First-principles data

[r²SCAN] CrMnRu₂ in Amm2: elastic constant (C44) = 57.3 GPa, elastic constant (C55) = 125 GPa, elastic constant (C66) = 118 GPa
[r²SCAN+rVV10] C₁₄H₈N₂O₆U in P1̄: electron mass (at 23° from [011]) = 10 m_e, electron mass (at 18° from a) = 32 m_e
[r²SCAN+rVV10] Ba₂IrSnN in P4/mmm: interband ε2 (3 eV) = 8.1, interband ε2 (5 eV) = 5.3
[r²SCAN] LiMg2In3 in Cmmm: unscreened plasma energy of free electrons = 7.99 eV, least unscreened plasma energy over polarisations = 7.40 eV, lowest plasmon = 11.44 eV, plasmonic quality −ε1/ε2 at 633 nm = 0.91, sunlight absorbed by an opaque piece = 20 %, daylight through a 10 nm film = 21 %